Simulation summary

Q: What does DFT (r2SCAN) give for InCuMg (space group Pnma)?
A: The net spin moment is 0.00 μB/atom.

Task: estimate the DFT (r2SCAN) result for Mn3LaN (space group Pm-3m).
Answer: net spin moment 1.83 μB/atom

Q: What does DFT (r2SCAN) give for CsGaMo2O8 (space group P-3)?
A: The net spin moment is 0.00 μB/atom.

Task: estimate the DFT (PBE) result for PdMgLiGe (space group F-43m).
Answer: net spin moment 0.00 μB/atom

Task: estimate the DFT (r2SCAN) result for Ba3Ti3O8 (space group P-3m1).
Answer: net spin moment 0.00 μB/atom

Task: estimate the r2SCAN+rVV10 result for Pt3KCsSe4 (space group Fdd2).
Answer: net spin moment 0.00 μB/atom

Task: estimate the r2SCAN+rVV10 result for AuNiNa2O4 (space group P2/c).
Answer: net spin moment 0.00 μB/atom

Q: What does r2SCAN+U give for Cr3Bi3O11 (space group Pn-3) (remark: the magnetic order is undecided)?
A: The net spin moment is 0.29 μB/atom.

Task: estimate the DFT (r2SCAN) result for Ga4Cu3LaO12 (space group Im-3).
Answer: net spin moment 0.00 μB/atom

Q: What does DFT (r2SCAN) give for Be3Tc2B (space group P63/mmc)?
A: The net spin moment is 0.00 μB/atom.

Q: What does DFT (r2SCAN) give for AgPt4Tm (space group F-43m) (remark: 4f moments left out)?
A: The net spin moment is 0.00 μB/atom.

Task: estimate the DFT (r2SCAN) result for SrTiSi2O7 (space group Cmcm).
Answer: net spin moment 0.00 μB/atom